Calculated properties

HSE06 predicts that trigonal CsSrInI6 (space group P312) has a calculated bandgap energy of 2.82 eV.
r²SCAN+rVV10+SOC gives monoclinic Pt3Pd6TlCd2 (space group C2/m) a calculated bandgap energy of 0.00 eV.
MS-B86bl gives CdS (space group R3m) a calculated bandgap energy of 1.51 eV. As measured, CdS (wurtzite, zincblende) has a band gap of 2.42 eV (300 K, direct).
PBEsol predicts that tetragonal Pt2Pd3Cu (space group P4/mmm) has a calculated bandgap energy of 0.00 eV.
HSE06 gives monoclinic Mg2TaN3 (space group C2/c) a calculated bandgap energy of 2.69 eV.
r²SCAN+D3(BJ)-ATM predicts that orthorhombic Cs4Cu3Ag (space group Pmm2) ((001) biaxial strain, ε = +2%) has a calculated bandgap energy of 0.00 eV.
LDA gives W3MoS3Se5 (space group P3m1) (+1% biaxial strain in the (0001) plane) a calculated bandgap energy of 0.41 eV.
MS-B86bl gives TiCoMo (space group Imma) a calculated bandgap energy of 0.00 eV.